With r2SCAN+U+rVV10, we obtain for WSF₄ [I4mm, #107] a net magnetic moment μ of 0.0 Bohr magnetons per atom.